Compound  Symmetry  Case  Theory  Remark  Result
V-Cr-Co compound V2CrCo3  Cmmm  -  r²SCAN + spin-orbit coupling  -  magneto-crystalline anisotropy energy E_MCA 0.058 meV per magnetic atom
V2Pd6Pt  C2/m  -  r2SCAN meta-GGA  -  Vzz at the Pt nucleus -13.8 ×10²¹ V/m²; quadrupole asymmetry parameter for platinum 0.16
SrAuAs (strontium gold arsenide)  P6_3/mmc  -  r2SCAN meta-GGA  -  magnitude of the Au quadrupole coupling constant 601 MHz; Au NQR frequency ν_NQR (highest line) 300 MHz
Cu2Te2Se5  C2/m  holes  r²SCAN + spin-orbit coupling  The undoped crystal's own electrons and holes change the coefficient by 10 μV/K or more up to 10²¹ per cm³ at 300 K, up to 10²¹ at 600 K and up to 10²¹ at 900 K, and the second set's often at heavier doping and lower temperature too. Those values hang on the overlap, and on giving electrons and holes the same relaxation time. r2SCAN can close a real gap  Seebeck coefficient (1e+19 cm⁻³ doping, 900 K) 11 μV K⁻¹
InSe on PbI2  -  -  r²SCAN+rVV10 with HSE06 band edges  -  conduction band offset ΔEc (positive if lower in PbI2) 0.263 eV
Bi4SnS7 (bismuth tin sulfide)  P-3m1  holes  HSE06 + spin-orbit coupling  -  peak thermoelectric power factor per relaxation time at 300 K 21 ×10¹⁰ W/(m K² s); peak thermoelectric power factor per relaxation time at 600 K 25 ×10¹⁰ W/(m K² s); peak thermoelectric power factor per relaxation time at 900 K 23 ×10¹⁰ W/(m K² s)
LaCrTeO6  P-31c  -  r²SCAN + spin-orbit coupling  -  local orbital moment on Cr with [−0.12 −0.16 1] as the spin quantisation axis -0.025 Bohr magnetons; local orbital moment on Cr with [1 −0.01 0.01] as the spin quantisation axis -0.025 Bohr magnetons
Ba6SeS4  Cmcm  -  r²SCAN+rVV10  -  magnetic moment 0.0 μ_B/atom
V-Au-Ga compound VAuGa  P2_1/m  -  r2SCAN meta-GGA  -  quadrupole asymmetry parameter for vanadium 0.32; Vzz at the Au nucleus -18.8 ×10²¹ V/m²; quadrupole asymmetry parameter for gold 0.31
La2MoO6 (lanthanum molybdenum oxide)  I4_1/acd  point defect O(i), growth conditions giving the lowest defect formation energy  r²SCAN with HSE06 band edges  -  formation energy (charge +2, Fermi level at VBM) 0.20 eV
La4AgTe2Se  P2/m  -  r²SCAN+rVV10  -  35 component of the elastic stiffness tensor in Voigt notation -1.0 GPa
Ta2AuC (tantalum gold carbide)  R-3m  197Au Mössbauer spectrum  r2SCAN meta-GGA  -  quadrupole splitting ΔEQ of Au -3.85 mm/s; Vzz at the Au nucleus -36.3 ×10²¹ V/m²; quadrupole asymmetry parameter for gold 0.00
BiTa7O19 (bismuth tantalum oxide)  P-6c2  point defect Ta(Bi), growth conditions giving the lowest defect formation energy  r²SCAN with HSE06 band edges  -  formation energy (charge +1, Fermi level at VBM) -0.15 eV
Rb2Na3ReO6 (rubidium sodium rhenium oxide)  C2/m  point defect Mo(Re)  r²SCAN with HSE06 band edges  further charges may be stable  emission peak energy for radiative electron capture in charge state 0 0.67 eV
Rb3Ir2H9 (rubidium iridium hydride)  P6_3/mmc  193Ir Mössbauer spectrum  r2SCAN meta-GGA  -  quadrupole splitting ΔEQ of Ir -3.30 mm/s; Vzz at the Ir nucleus -21.4 ×10²¹ V/m²; quadrupole asymmetry parameter for iridium 0.00
Ca-Ni-Ir compound Ca2NiIr3  R-3m  -  r2SCAN meta-GGA  -  Vzz at the Ni nucleus -0.08 ×10²¹ V/m²; quadrupole asymmetry parameter for nickel 0.00